Simulation summary

We ran r²SCAN+rVV10 on AlRb2Br5 in I4mm and found that its modulus of the aluminum nuclear quadrupole coupling e²Qq/h is 2.44 MHz and its highest ν_NQR(Al) is 0.731 MHz.
We ran r2SCAN meta-GGA on AlZn3Ba3 in C2/m and found that its minimum zinc–aluminum bond distance d_min is 2.66 Å, its nearest-neighbour Zn–Zn distance is 2.66 Å and its minimum barium–zinc bond distance d_min is 3.36 Å.
We ran r²SCAN+U on CuGa2O10Se3 in Pmna and found that its principal component of the electric field gradient at the copper site is 21.0 ×10²¹ V/m², its copper electric field gradient (EFG) asymmetry parameter is 0.27, its modulus of the copper nuclear quadrupole coupling e²Qq/h is 112 MHz and its highest ν_NQR(Cu) is 56.6 MHz.
We ran r²SCAN+U on Cu3K4F10 in I4/mmm and found that its formation energy per atom is -2.46 eV atom⁻¹.
When Cu2NbZr3 in P4/mmm is calculated with r2SCAN meta-GGA, the number of 4d electrons per zirconium atom in filled states is 3.2, the occupied Zr 4d band centre relative to EF is -1.80 eV, the number of 4d electrons per niobium atom in filled states is 4.4, the occupied Nb 4d band centre relative to EF is -1.46 eV, the number of 3d electrons per copper atom in filled states is 9.6 and the occupied Cu 3d band centre relative to EF is -3.35 eV.
We ran r2SCAN meta-GGA on CoMg2Y in P-1 and found that its theoretical band-gap energy is 0.00 eV.
We ran r2SCAN meta-GGA on Pt5CoAs in P4/mmm and found that its volume scaling exponent of the magnetic moment is 0.22 and its modulus of hydrostatic compression is 216 GPa.
When LaH2I in R-3m is calculated with HSE06 hybrid DFT, the theoretical smallest valence-to-conduction band separation at the same k-point is 3.42 eV, the theoretical electronic band gap Eg with SOC included is 3.00 eV and the theoretical min. direct gap (incl. SOC) is 3.38 eV.
We ran r²SCAN+U+rVV10 on VBa2I6 in P2_1/c and found that its theoretical band-gap energy is 2.86 eV.
We ran r2SCAN meta-GGA on Mg3YLa2 in P4/mmm and found that its G is 20.8 GPa, its elastic modulus (E) is 52.4 GPa, its Poisson ratio (ν) is 0.26, its mass per unit volume is 4.04 g/cm^3, its modulus of hydrostatic compression is 36.6 GPa and its universal anisotropy index A^U is 3.6.
When AuGaSe2 in P42/m is calculated with GW (G₀W₀@r²SCAN), the theoretical smallest valence-to-conduction band separation at the same k-point is 3.94 eV, the QP renormalization factor Z_VBM is 0.78, the Z_CBM is 0.80, the theoretical electronic band gap Eg with SOC included is 3.25 eV and the theoretical min. direct gap (incl. SOC) is 3.79 eV.
We ran HSE06 hybrid DFT on MnNiTlSe3 in P2_1/m and found that its theoretical band-gap energy is 0.00 eV.